First-principles data

With r2SCAN-D4//ωB97X-D3(BJ), we obtain for the gas-phase ion-pair formation e⁻ + SnHEt2 → SnEt2⁺ + H⁻ + e⁻ (remark: not checked against measurements) a thermodynamic threshold (T = 0 K) of 8.63 eV.
Calculations on the etch step (*Si)Si(OH)3 + H2O(g) → *SiH + Si(OH)4(g) (H2O breaking the last Si-Si back bond; once the site has reacted with 2 H2O) on Si0.5Ge0.5(100)-(2×1), with one H on each dimer atom (at the Si that starts bonded to O at 1.63, O at 1.64, O at 1.65 and Si at 2.36 Å, whose 2.36 Å bond breaks, 1.22 nm² cell) with r2SCAN+rVV10 (remark: may include the relief of strain in an etched pit; one random arrangement of the alloy) yield a zero-point contribution to ΔE_rxn from separated reactants to separated products of -0.01 eV.